Q: What does harmonic transition-state theory on r²SCAN+rVV10//rev-vdW-DF2 give for the reaction Ru(chd)(CO)3* + O* → Ru(cyclo[CH2CHCHCHCHCH])(CO)3* + OH* on Ru(10-11) (chd: 1,3-cyclohexadiene) (remark: the same calculation in rev-vdW-DF2 missed its lab check on barriers; an adsorbate's ring lies on the surface, and has nearly left its metal; a lower path, on which other bonds change too, may exist)?
A: The log10 of the backward rate constant in s⁻¹ (300 °C, per site at unit coverages) is -3.0.

Q: What does harmonic transition-state theory on optB88-vdW//rev-vdW-DF2 give for the reaction Rh(EtCp)(chd)* + O* → Rh(cyclo[CH2CHCHCHCHCH])(EtCp)* + OH* on Rh(100) (chd: 1,3-cyclohexadiene) (remark: the same calculation in rev-vdW-DF2 missed its lab check on barriers; an adsorbate's ring lies on the surface, and has nearly left its metal)?
A: The log10 of the backward rate constant in s⁻¹ (300 °C, per site at unit coverages) is -27.3.